[r²SCAN+rVV10] P-62m Pd2Ge(10-10) on P-1 HfZrO4(101) [baddeleyite (-101)]: shortest interfacial contact distance = 1.83 Å, interface dipole Δ = 0.740 eV
[r²SCAN+rVV10] Im-3m Ta(110) on F-43m GaAs(110): shortest interfacial contact distance = 2.48 Å, interface dipole Δ = 0.777 eV
[r²SCAN+rVV10] A15 Cr3Si(100)/cubic MgSe2(100): shortest interfacial contact distance = 2.41 Å, interface dipole Δ = -1.02 eV
[r²SCAN+rVV10] cubic TiRu(100)/hexagonal AlN(10-10), lattice match 2: shortest interfacial contact distance = 2.12 Å, interface dipole Δ = -0.389 eV
[r²SCAN+rVV10] hexagonal LaZn5(0001)/rhombohedral LaAlO3(0001): shortest interfacial contact distance = 1.94 Å, interface dipole Δ = 1.26 eV
[r²SCAN+rVV10] Im-3m Nb(110) on P21/c NdCuS2(001): shortest interfacial contact distance = 2.47 Å, interface dipole Δ = 0.0323 eV
[r²SCAN+rVV10] monoclinic ZrTe3(10-1)/orthorhombic perovskite NaMgF3(010): shortest interfacial contact distance = 2.91 Å, interface dipole Δ = -0.148 eV
[r²SCAN+rVV10] hexagonal Ti(0001)/rhombohedral Ga2O3(0001): shortest interfacial contact distance = 2.11 Å, interface dipole Δ = 0.995 eV